Calculated properties

Compound  Case  Method  Remark  E_ads of the molecule (negative = bound) [eV]
amorphous HfO₂ surface with an OH density of 6.7 nm⁻²  HfCl4 adsorbed on a full inhibitor layer of pinacolborane (bound by HBpin + H* → BC6H12O2* + H2; 3.3 per nm²), less one molecule per cell,, 1.19 nm² supercell  optB88-vdW//r2SCAN+rVV10  not checked against measurements; it binds more strongly between the inhibitors; one patch of a glass that a learned potential made  -0.80